Simulation summary

Within r2SCAN+U, monoclinic Rb2U3MoO12 in C2/m is found to have an electron mass (at 2° from a) of 3.6 m_e, an electron mass (along b) of 7.9 m_e and an electron mass (at 2° from the normal to the ab plane) of 40 m_e.
Within r2SCAN+rVV10, triclinic C12H11F3N6 in P-1 is found to have an electron mass (at 7° from c) of 5.9 m_e and an electron mass (at 8° from a) of 46 m_e.